At the r2SCAN level, Zn on Ga's site next to a vacancy of Sb in zinc-blende GaSb (F-43m) (in its lowest form at each charge) (remark: not checked against measurements) shows a lowest principal value of the elastic dipole (positive if it expands the crystal) (charge +2, Fermi level at the valence band top) of 7.1 eV, a middle principal value of the elastic dipole (positive if it expands the crystal) (charge +2, Fermi level at the valence band top) of 9.5 eV and a highest principal value of the elastic dipole (positive if it expands the crystal) (charge +2, Fermi level at the valence band top) of 9.5 eV.
According to r2SCAN+rVV10//rev-vdW-DF2, adsorbed MoO2I2 on Mo(110) with preadsorbed CH3 at 7.1 per nm² (1.12 nm² cell) (remark: the same calculation in rev-vdW-DF2 missed its lab check on clean surfaces) has an adsorption energy (negative if bound) of -3.97 eV.
According to harmonic transition-state theory on optB88-vdW//rev-vdW-DF2, AlF2* → AlF* + F* on the Al-terminated Ni2Al3(10-11) surface (remark: the same calculation in rev-vdW-DF2 missed its lab check on barriers) has a log10 of the forward rate constant in s⁻¹ (200 °C) of 8.2, a log10 of the forward rate constant in s⁻¹ (300 °C) of 9.0, a log10 of the forward rate constant in s⁻¹ (400 °C) of 9.5 and a log10 of the backward rate constant in s⁻¹ (300 °C, per site at unit coverages) of 6.8.
At the DD-PBE0 on HSE06 geometries level, F on O's site next to a vacancy of Ge in α-quartz GeO2 (P3121) (charge 0, spin 1/2, about C1 symmetry, nucleus: Ge with 4 O at 1.73 to 1.74 Å, 4.39 Å from the atom with the most spin) shows a quadrupole coupling eQVzz/h of ⁷³Ge of 7.59 MHz and a net spin on the atom (in its Voronoi cell) of 0.000 electrons.
According to r2SCAN ΔSCF, a metal with a share of the trapped electrons at an O vacancy holding one H (charge -1; with two electrons trapped on metals) in amorphous gallium-zinc oxide (1:5 Ga:Zn) (remark: not checked against measurements; a learned potential made the glass; without the cell's charged background, about 0.2 eV higher per unit of positive charge; some sites may ionize in a larger cell; most sites are probably less stable than at charge +1) has a core-level Ga 2p binding-energy shift (relative to its element's mean in the defect-free film, mean over 14 sites where that is Ga) of -0.53 eV, a core-level Ga 2p binding-energy shift (relative to its element's mean in the defect-free film, lowest of 14 sites where that is Ga) of -0.86 eV and a core-level Ga 2p binding-energy shift (relative to its element's mean in the defect-free film, highest of 14 sites where that is Ga) of -0.14 eV.
At the PBEsol on HSE06 geometries level, Ge on Si's site next to Te on Si's site in diamond cubic Si (Fd-3m) (charge +1, spin 1/2, about C3v symmetry, nucleus: Si with 4 Si at 2.36 Å, 4.47 Å from the atom with the most spin, mean of 3 alike) (remark: probably depends on the cell's size; sensitive to the k-mesh; the isotropic part lacks core polarization) shows an isotropic ²⁹Si hyperfine coupling a of -17.6 MHz and an axial ²⁹Si hyperfine coupling b (A∥ = a + 2b) of 0.07 MHz.
According to r2SCAN with half a core hole, an O atom (neighbours In at 2.12 Å (which has 5 O), In at 2.15 Å (6 O), In at 2.39 Å (6 O), In at 2.40 Å (6 O)) in amorphous In-Zn oxide (In:Zn = 2:1) (defect-free, quenched sample 2, 1 eV broadening, energy scale calibrated to ZnO's measured peak) (remark: such values missed their lab check; a learned potential made the glass) has an onset of the O K-edge absorption (where the cross-section reaches 0.25 Mb) of 531.22 eV, a centroid of the O K-edge absorption (over 528 to 548 eV) of 537.74 eV, a peak energy of the O K-edge absorption (1st of 2 peaks) of 533.2 eV and a peak energy of the O K-edge absorption (2nd of 2 peaks) of 539.4 eV.
According to r2SCAN+rVV10, m-ZrO2 (space group P21/c) with substitutional La at 6.25% of cation sites and H at 3.12% of anion sites (stress-free, one quasi-random Zr30La2O62H2 cell) (remark: not checked against measurements) has an energy relative to the polar Pca21 phase of -8.0 meV per formula unit.